Simulation summary

SCAN+rVV10 predicts that cubic Mn<sub>2</sub>CoSb(110) surface (F-43m, #216) (4.2 Å slab) has an electronic DOS in a window of about ±0.2 eV centered on the Fermi energy of 0.503 states/eV per atom, a spin polarisation of the electronic states near the Fermi level of -53.79 % and a largest on-site spin moment of 3.956 Bohr magnetons.
PET-MAD-S 1.6 (machine-learned potential) predicts that a neutral fluorine self-interstitial in trigonal RbLiHgF<sub>6</sub> (P312, #149) (supercell size: 27 atoms, reference: pure elements) has a defect formation energy of 0.09 eV.